DFT results

first transition state in the aqueous cleavage of the Si-N bond of Si(NH2)3-NH2 (a cluster model of silicon nitride) by OH⁻ with N(CH3)4⁺, 3 further explicit waters, etchant at 1 mol/L, its parts already together, associative path; at this point: Si-O forms by ωB97M-V/SMD//B3LYP-D4 => Wiberg index of the scissile Si–N bond to the leaving group 0.71, IAO partial charge of the central Si 1.70 e, IAO atomic charge on the departing N atom -0.99 e, Wiberg index of the developing Si···O bond 0.18